L12 LaPb3 (space group Pm-3m) by DFT-r2SCAN → density of states within about 0.4 eV of the Fermi energy 0.592 states/eV per atom
tetragonal Ti2CN (space group P4/mmm), tin-on-titanium substitution (Sn_Ti) (next to 2 C and 4 N), on 1 of 16 sublattice sites by DFT-r2SCAN → density of states within about 0.4 eV of the Fermi energy 0.278 states/eV per atom
orthorhombic CoNiGe2 (space group Pmc2_1) by r2SCAN+rVV10 → density of states within about 0.4 eV of the Fermi energy 0.340 states/eV per atom
hexagonal tantalum phosphide (space group P-6m2) by DFT-PBE → density of states within about 0.4 eV of the Fermi energy 0.186 states/eV per atom
trigonal TaNbN (space group P31m), neutral oxygen in an interstitial position (O_i), calculated in a cell of 27 atoms by DFT-PBE → density of states within about 0.4 eV of the Fermi energy 0.427 states/eV per atom
monoclinic LiCo2O4 (space group P2/m) by DFT-PBE (remark: doubtful) → density of states within about 0.4 eV of the Fermi energy 0.514 states/eV per atom, degree of spin polarisation around E_F -64.52 %
D023 hafnium trialuminide by LAK (remark: doubtful) → density of states within about 0.4 eV of the Fermi energy 0.226 states/eV per atom
Cr3Si-type Mo3Os, ruthenium-on-osmium substitution (Ru_Os), on 1 of 8 sublattice sites by DFT-PBEsol → density of states within about 0.4 eV of the Fermi energy 0.968 states/eV per atom